A defect pair of O at the S position and a missing Mo atom in 2H-molybdenum disulfide (P63/mmc, #194) (2H, lattice at experimental values, defect charge -2, symmetry C1) was studied in RPBE (remark: the structure may be metastable in r2SCAN), where its shortest O–Mo bond length at the defect equals 1.923 angstrom.